1. gas-phase elimination of an atomic hydrogen anion from GaH2Br⁻ to leave GaHBr: ωB97M-V//ωB97X-D3(BJ) (remark: not checked against measurements) D(0 K) 3.31 eV
2. loss of one H atom from adsorbed CCHCH2CCCH2CH2CO to the Ir(211) surface, leaving CCHCHCCCH2CH2CO* and H*: rev-vdW-DF2 (remark: not checked against measurements) energy of reaction with all species adsorbed separately -0.54 eV
3. hydrogen-covered silicon (001) 2×1 surface, reaction Ge2H6(g) + H* → GeH3* + GeH4(g) (exchange with a surface group; the molecule's Ge atom gives one of its own H atoms to the leaving group, and takes the surface's) at a surface Si atom, 2.36 nm² cell: ωB97M-V//r2SCAN+rVV10 (remark: not checked against measurements) E_ads before reaction (negative = bound) -0.49 eV, overall reaction energy, from separated reactants to separated products -0.16 eV, ΔE_rxn from the separated reactants to the adsorbed products, prior to desorption -0.37 eV, energy needed to release the adsorbed product into the gas phase 0.21 eV
4. α-cristobalite SiO2(101) surface with 4.9 single silanol groups per nm², Cl atom (in Cl3HTa; bonded to Ta; Cl-Ta 2.25 Å) of the adsorbed product of the step O-TaCl4* + SiH4 → O-TaHCl3* + SiH3Cl (earlier: TaCl5 binds at O-H and loses Cl as HCl), coverage 0.61 per nm²: r2SCAN on r2SCAN+rVV10 geometries (remark: the product may have lower forms) ground-state q_Bader(Cl) -0.48 e, final-state Bader charge of Cl, including the core-hole charge 0.15 e, adsorbate's uptake of Bader electrons in response to core ionisation (overstates the charge transfer) 0.18
5. glassy InGaZnO4, Ga atom (neighbours O at 1.86, 1.92, 1.94 and 1.96 Å; H at 1.65 Å; nearest metal Zn at 2.81 Å; 1.65 Å from the defect) at interstitial H (charge -1; as H on metal; nearest metals Ga at 1.7 Å, Zn at 1.7 Å, Zn at 2.8 Å, Ga at 3.1 Å and Zn at 3.2 Å): LAK ΔSCF on r2SCAN geometries (remark: not checked against measurements; a learned potential made the glass; usually not the lowest form at this charge; without the cell's charged background, about 0.2 eV higher per unit of positive charge) gallium 2p core-level binding energy minus its mean value in the film without defects -0.47 eV
6. amorphous phase of In-Ga-Zn-O with 3:1:1 cation stoichiometry, In atom (bonded to 6 O; 3.99 Å from the defect) at an O vacancy holding one H (charge +1; as H on metal; the missing O was bonded to 3 In; nearest metals In at 2.1 Å, In at 2.1 Å, In at 2.1 Å, Ga at 3.5 Å and In at 3.8 Å): r²SCAN (remark: such values missed their lab check, which had only other elements; a learned potential made the glass) ¹¹⁵In nuclear quadrupole coupling constant (C_Q) -209 MHz, electric field gradient asymmetry parameter 0.85
7. 0.25 ML O(hcp)/Ru(0001)-(2×2), surface Ru atom (bonded to 9 Ru, and to F of the adsorbate; 1.2 Å below the adsorbate-free surface's top heavy atom; one of 3 alike) beside reacted SF6 (split into F3S (with no bond to the surface) and 3 × F (on Ru)), coverage 0.99 per nm²: PBEsol ΔSCF on r2SCAN+rVV10 geometries (remark: its lab check passed, but had no case like this; other products may be lower) Ru 3d5/2 core-level binding energy relative to EF (calibrated against one experimental peak) 280.05 eV, Ru 3d5/2 CLS relative to the substrate component 0.06 eV
8. one added water molecule (whole or as two hydroxyls) in amorphous In-Ga-Zn oxide (In:Ga:Zn = 1:1:4), at a site beside a void where it rests at charge 0 as two hydroxyls, with O bonded to Ga at 1.88 Å, Zn at 2.04 Å, Zn at 2.30 Å, and O bonded to Zn at 1.93 Å, Zn at 1.99 Å, Fermi level at the conduction band minimum, against water vapour: DD-PBE0 (remark: a learned potential made the glass; not checked against measurements, and a related check on crystals missed; without dispersion; one site in one model) energy required to form the defect in charge state 0 -0.84 eV
9. the transition state of the gas-phase protolysis WOCl4 + H2O2 → WO(OOH)Cl3 + HCl, singlet path: ωB97X-D3(BJ) imag. freq. (abs. value) 795 cm-1, overall charge on the first reactant's atoms by Hirshfeld (stockholder) partitioning -0.01 e
10. aqueous half-reaction [Fe(C2H7NO)(H2O)5]³⁺ + e⁻ ⇌ [Fe(C2H7NO)(H2O)4]²⁺ + H2O, ligand, in any protonation state: ethanolamine: PBE0-D3(BJ)/SMD//B3LYP-D4 with 12 explicit outer waters (remark: the method's mean absolute error on like measurements is 0.19 V) standard redox potential (vs. SHE) 0.94 V
11. Si–N bond cleavage in Si(OH)3-NHBH2 (a cluster model of SiBN) by HF2⁻ in aqueous solution, 3 further explicit waters, etchant at 1 mol/L, associative path: LC-ωPBE-D3(BJ)/SMD//B3LYP-D4 (remark: this method missed its lab check; ωB97M-V's Si-N barriers are far below those from measured etch rates) Gibbs free energy barrier at 25 °C (largest rise from the reactants or any preceding minimum) 74.4 kJ mol⁻¹, lg(k/s⁻¹) per bond from Eyring theory at 25 °C and c(etchant) = 1 mol/L -0.2
12. transition structure for the gas-phase conversion of HF and Si(OH)(OSiH3)3 into H2O and SiF(OSiH3)3, singlet path; second reactant: a molecular model of a lone silanol; surface modeled: silica: ωB97X-D3(BJ) d(H–F) of the breaking bond 1.34 Å, Mayer bond order of the breaking H–F bond 0.27, d(Si–O) of the breaking bond 1.80 Å, Mayer bond order of the breaking Si–O bond 0.83, d(H–O) of the forming bond 1.07 Å, MBO of the forming H–O bond 0.66
13. Y3Rh2Si3 in Cmcm, r2SCAN structure, axes a < b < c: LAK + Boltzmann transport with a constant mean free path (remark: the same calculation in r2SCAN missed its lab check; the mean Hall coefficient's sign depends on the scattering that is assumed) ordinary Hall coefficient for B ∥ a and ωcτ ≪ 1 at 295 K (RH < 0 for electrons) -7.32 ×10⁻¹⁰ m³/C, low-field ordinary Hall constant at 295 K for a field applied along the b direction (positive if hole-like) -2.98 ×10⁻¹⁰ m³/C, normal Hall coefficient at 295 K in a weak magnetic field parallel to c (negative for n-type conduction) 0.439 ×10⁻¹⁰ m³/C, ordinary ⟨RH⟩ (295 K, B → 0, orientation average) -3.29 ×10⁻¹⁰ m³/C
14. W5 cluster on freestanding monolayer MoS2 with one in 16 top S atoms missing, lowest heaped or upright form: r2SCAN+rVV10 closest W···W contact within the cluster 2.29 Å, closest contact with a surface S atom 2.32 Å, qB(cluster) 1.48 e, net Hirshfeld spin moment of the cluster 0.0 μB, energy to detach the cluster from the support with its shape held frozen (positive if bound) 8.70 eV
15. undercoordinated Si atom with three C neighbours near the interface of 4H-SiC/SiO2 on the polar faces of the 4H-SiC, 0.8 Å into the 4H-SiC from interface 1, the Si face, (0001), of 4H-SiC against SiO2, total charge -1, reaction: Si-H → H in one of that atom's back bonds: HSE06 + transition-state theory with a kT/h prefactor (remark: one path at one site in one model; the bonds that change differ from those named; this method missed its lab check) common logarithm of the zero-point-corrected back-reaction rate in s⁻¹ at 125 °C 9.1, common logarithm of the zero-point-corrected back-reaction rate in s⁻¹ at 400 °C 10.9
16. reaction Al(dmap)(CH3)* → Al(dmap)* + CH3* on Al/Ni-terminated NiAl(110), dmap: 1-dimethylamino-2-propoxide: rev-vdW-DF2 (remark: this method missed its lab check) Ea from the adsorbed reactant 1.16 eV
17. bare (110) face of molybdenum, reaction BuCHCH2 → C6H11* + H* (by C-H scission; BuCHCH2 = 1-hexene), 1.12 nm² cell, gas at 10 Pa: transition-state theory on optB88-vdW//r2SCAN+rVV10 (remark: r2SCAN+rVV10 missed its lab check on sticking probabilities) Arrhenius activation energy at 250 °C, relative to the adsorbed state 0.42 eV, lg(k/s⁻¹) for the reaction starting from the adsorbed state, 250 °C 9.1, log10 of the rate constant of the reverse reaction in s⁻¹ at 250 °C 3.7, log10 γ (γ = reaction probability per collision) at 250 °C 0.0
18. amorphous phase of In-Ga-Zn-O with 2:1:1 cation stoichiometry, O atom (bonded to 1 In and 2 Ga at 1.84 to 2.19 Å), defect-free, quenched sample 6: r²SCAN (remark: such values missed their lab check; a learned potential made the glass) C_Q (e²qQ/h) of ¹⁷O 5.12 MHz, electric field gradient asymmetry parameter 0.88
19. loss of one O atom from adsorbed CCCHCHCHCO to the Cu(111) surface, leaving CCHCHCHCC* and O*: harmonic transition-state theory on optB88-vdW//rev-vdW-DF2 (remark: the same calculation in rev-vdW-DF2 missed its lab check on barriers) lg(k_fwd/s⁻¹) at 200 °C -1.8, lg(k_fwd/s⁻¹) at 300 °C 0.4, lg(k_fwd/s⁻¹) at 400 °C 1.9, log10 kb (s⁻¹ per site, unit coverages) at 300 °C 5.3
20. TiPdSi in Pnma, r2SCAN structure, axes b < a < c: HSE resistivity–mean free path product for transport along a, constant-λ approximation 186 ×10⁻¹⁶ Ω m², ρ₀λ product along b (constant mean free path approximation) 101 ×10⁻¹⁶ Ω m², c-axis ρ₀λ figure of merit in the constant-mean-free-path approximation 137 ×10⁻¹⁶ Ω m², ratio λ/⟨σ⟩ of mean free path to direction-averaged conductivity (constant λ) 133 ×10⁻¹⁶ Ω m²
21. the reaction BBB* → B2* + B* on Si-terminated NbSi2(10-12): rev-vdW-DF2 (remark: not checked against measurements; the surface itself rearranges) energy of reaction with all species adsorbed separately -0.12 eV
22. Cl/Ge(100), coverage 6.3 Cl nm⁻², adsorbed on the clean p(2×2) buckled-dimer reconstruction, removal of one surface atom as GeCl(g), 1.28 nm² cell: r2SCAN+rVV10 (remark: not checked against measurements; an upper bound) ΔE_rem (minimum over sites found, any ligands supplied by the surface) 4.74 eV
23. hydroxyl-covered anatase TiO2(001) with a terminal OH density of 4.7 × 10¹⁴ cm⁻², C atom (in C6H6N; bonded to N and 2 C) of the adsorbed product of the step OH* + aniline → NHPh* + H2O, coverage 0.78 per nm²: r2SCAN+rVV10 (remark: the real surface's full reconstruction is left out; the product may have lower forms) internuclear distance of the carbon-nitrogen bond 1.38 Å, bond distance R(C–C) 1.41 Å, vertical offset Δz from the highest non-H atom of the pre-adsorption surface 1.3 Å
24. a-Al2O3 with a surface OH coverage of 7.2 per nm², Mo(CO)6 adsorbed on a full inhibitor layer of benzotriazole (bound by benzotriazole + OH* → C6H4N3* + H2O; 3.6 per nm²), less one molecule per cell,, 1.11 nm² cell: transition-state theory on rev-vdW-DF2//r2SCAN+rVV10 (remark: not checked against measurements; one patch of a glass that a learned potential made; the slab has a lower form; with estimated vibrations) Ea(molecular desorption, 250 °C) in the Arrhenius rate law 0.41 eV, log10 k_des (k_des in s⁻¹) for desorption of the intact molecule at 150 °C 11.5, log10 k_des (k_des in s⁻¹) for desorption of the intact molecule at 250 °C 12.4, log10 k_des (k_des in s⁻¹) for desorption of the intact molecule at 350 °C 13.1